Calculated properties

DFT (r2SCAN) gives CoMnCaSi<sub>2</sub> (space group I-4m2) a colour CIELAB (L*) of 75, a colour CIELAB (a*) of -2, a colour CIELAB (b*) of 5 and a colour CIELAB (C*) of 5.